MgRuO4 (Pnc2, no. 30), at 300 K by DFT-r2SCAN => lattice thermal conductivity 9.4 W/m·K, lattice thermal conductivity κl in the absence of isotopic disorder 9.5 W/m·K, κ_lat (grain size 100 nm) 6.5 W/m·K, thermal diffusivity due to phonons 3.2 mm²/s, constant-volume heat capacity 2.94 MJ/(m³ K), anharmonic phonon line width in % of frequency (heat-capacity-weighted average) 1.7
Zr2Al4C5 (R-3m, no. 166), electron carriers by HSE06 + SOC => Seebeck coefficient at room temperature and a carrier concentration of 1e+18 cm⁻³ -10 μV/K, Seebeck coefficient at room temperature and a carrier concentration of 1e+19 cm⁻³ -10 μV/K, Seebeck coefficient at room temperature and a carrier concentration of 1e+20 cm⁻³ -10 μV/K, Seebeck coefficient at room temperature and a carrier concentration of 1e+21 cm⁻³ -9 μV/K